Simulation summary

With DFT (r2SCAN), we obtain for fluorine at the Σ13 (510)[001] symmetric tilt boundary of body-centered cubic Mo (one solute atom per 0.76 nm²) (remark: this method missed its lab check) a segregation energy from a substitutional site in bulk Mo (negative if bound) (most stable site) of -2.95 eV.